Computed values

r2SCAN+rVV10 run on wz-AlN:Sr,Si with 12.5% Sr and 12.5% Si as percentages of all cation sites, cell relaxed to zero stress, single Al₃₆Sr₆Si₆N₄₈ SQS, all units switched together via the layered hexagonal phase finished: volume per cation site (at the transition state) = 21.49 Å³, c/a ratio (at the transition state) = 1.278, calculated band gap (at the transition state) = 2.41 eV
r2SCAN+rVV10 run on polar orthorhombic (Pca21) HfO2 with Y on 6.25% of the cation sites and compensating vacancies on 1.56% of the O sites, (111) film at +3% biaxial strain, one quasi-random Hf30Y2O63 cell, uniform polarization reversal through the tetragonal structure (remark: the tetragonal structure is no minimum here, so the path may pass by others) finished: volume per cation site (at the transition state) = 34.31 Å³, calculated band gap (at the transition state) = 4.03 eV
r2SCAN+rVV10 run on polar Pca2₁ ZrO₂ with anion-site N at 3.12% and charge-compensating O vacancies at 1.56% of the O sites, film normal (001), 0% biaxial strain, Zr₃₂O₆₁N₂ supercell, collective polarization reversal through the tetragonal phase finished: volume per cation site (at the transition state) = 34.04 Å³, calculated band gap (at the transition state) = 3.77 eV
r2SCAN+rVV10 run on rock salt AlN with Li on 4.17% of the cation sites and Hf on 8.33% of the cation sites, stress-free, one quasi-random Al42Hf4Li2N48 cell finished: volume per cation site = 17.29 Å³
r2SCAN+rVV10 run on cerium-doped Hf₀.₅Zr₀.₅O₂ in the polar Pca2_1 phase, Ce on 6.25% of cation sites, (001)-oriented film at +3% biaxial strain, single Hf₁₅Zr₁₅Ce₂O₆₄ special quasirandom structure, lowest unconstrained polarization-switching path found for 32 formula units finished: volume per cation site (at the transition state) = 35.64 Å³, calculated band gap (at the transition state) = 2.30 eV
r2SCAN+rVV10 run on ZnS:Cd (25 cat%), layered hexagonal structure with the layers fixed flat, σ = 0, single SQS configuration, Zn₃₆Cd₁₂S₄₈ finished: volume per cation site = 41.12 Å³, c/a ratio = 1.435
r2SCAN+rVV10 run on polar orthorhombic ZrO₂ (space group Pca2_1) with 6.25% of the cations replaced by La and 3.12% by W, zero stress, single Zr₂₉La₂WO₆₄ SQS, homogeneous polarization switching via the tetragonal phase finished: volume per cation site (at the transition state) = 34.84 Å³, calculated band gap (at the transition state) = 3.33 eV
r2SCAN+rVV10 run on polar orthorhombic (Pca21) ZrO2 with Ta on 6.25% of the cation sites and N on 3.12% of the anion sites, stress-free, one quasi-random Zr30Ta2O62N2 cell, uniform polarization reversal through the tetragonal structure finished: volume per cation site (at the transition state) = 33.87 Å³, calculated band gap (at the transition state) = 4.02 eV
r2SCAN+rVV10 run on praseodymium-doped ZrO₂ in the polar Pca2_1 phase, Pr on 6.25% of cation sites with compensating V_O on 1.56% of O sites, zero stress, single Zr₃₀Pr₂O₆₃ SQS, homogeneous polarization switching via the tetragonal phase (remark: 4f levels left out) finished: volume per cation site (at the transition state) = 34.55 Å³, calculated band gap (at the transition state) = 3.86 eV
r2SCAN+rVV10 run on gadolinium-doped HfO₂ in the polar Pca2_1 phase, Gd on 12.5% of cation sites with compensating V_O on 3.12% of O sites, film constrained in plane to the (001) net of the polar phase, biaxially strained by 0%, own lowest-energy orientation, alloy modeled by one Hf₂₈Gd₄O₆₂ SQS finished: volume per cation site = 34.07 Å³, mean in-plane stress (positive if tensile) = 0.0 GPa
r2SCAN+rVV10 run on beryllium-doped HfO₂ in the polar Pca2_1 phase, Be on 3.12% of cation sites with compensating V_O on 1.56% of O sites, (001)-oriented film at 0% biaxial strain, single Hf₃₁BeO₆₃ special quasirandom structure, lowest unconstrained polarization-switching path found for 32 formula units finished: volume per cation site (at the transition state) = 33.11 Å³, calculated band gap (at the transition state) = 3.93 eV
r2SCAN+rVV10 run on barium-doped Hf₀.₅Zr₀.₅O₂ in the polar Pca2_1 phase, Ba on 3.12% of cation sites with compensating V_O on 1.56% of O sites, (111)-oriented film at +2% biaxial strain, single Zr₁₆Hf₁₅BaO₆₃ special quasirandom structure, lowest unconstrained polarization-switching path found for 32 formula units (remark: the saddle is unconfirmed) finished: volume per cation site (at the transition state) = 34.34 Å³, calculated band gap (at the transition state) = 4.49 eV
r2SCAN+rVV10 run on antipolar Pbca-HfO₂ with 6.25% of the host cations replaced by lanthanum and 1.56% of the oxygen sites left vacant to compensate, film constrained in plane to the (001) net of the polar phase, biaxially strained by -3%, own lowest-energy orientation, alloy modeled by one Hf₃₀La₂O₆₃ SQS finished: volume per cation site = 33.09 Å³, mean in-plane stress (positive if tensile) = -4.1 GPa
r2SCAN+rVV10 run on tin-doped HfO₂ in the polar Pca2_1 phase, Sn on 6.25% of cation sites, biaxially strained (0%) (001) film, single Hf₃₀Sn₂O₆₄ SQS, coherent polarization reversal by exchange of the polar and nonpolar spacer layers finished: volume per cation site (at the transition state) = 33.19 Å³, calculated band gap (at the transition state) = 4.71 eV
r2SCAN+rVV10 run on nonpolar orthorhombic Pbcn Hf₀.₅Zr₀.₅O₂ co-doped with 6.25% La on the cation sublattice and 3.12% H on the anion sublattice, σ = 0, single SQS configuration, Hf₁₅Zr₁₅La₂O₆₂H₂ finished: volume per cation site = 36.73 Å³
r2SCAN+rVV10 run on polar orthorhombic ZrO₂ (space group Pca2_1) with 3.12% of the cations replaced by Sr and 6.25% by Nb, σ = 0, single SQS configuration, Zr₂₉Nb₂SrO₆₄ finished: volume per cation site = 34.04 Å³, mean polar displacement of the anions from their fluorite sites = 0.290 Å